Calculated properties

When the Co(0001)/LiF(001) (rock salt type) interface is calculated with r²SCAN+rVV10, the interfacial distance is 2.78 angstrom.
We ran r²SCAN+rVV10 on SiTe<sub>2</sub>(0001) on PtS<sub>2</sub>(0001) (remark: this method failed a lab check: work of separation) and found that its work of separation per unit area is 0.29 J/m².